DFT results

We ran HSE06 on MgGa2S4 (P-3m1) and found that its calculated band gap is 2.3 eV.
We ran r²SCANh on ErBiTe3 (R3m) (remark: 4f levels left out) and found that its calculated band gap is 1.7 eV.
We ran HSE06 on SrWN3 (P1) and found that its calculated band gap is 2.0 eV.
We ran HSE06 on BaYCuTe3 (Cmcm) and found that its calculated band gap is 1.2 eV.